1. TaN [P-62m], Cl_i migration, at the rate-limiting saddle point for three-dimensional migration, Cl adjacent to 4 Ta and 6 N, host N shifted off the lattice sites, while at equilibrium Cl replaces one N and pushes it out: r²SCAN shortest Cl-Ta distance 2.23 Å, shortest Cl-N distance 2.38 Å, distance of Cl from the nearest ideal Ta site (an occupied one) 1.84 Å, distance of Cl from the nearest vacated N site 2.2 Å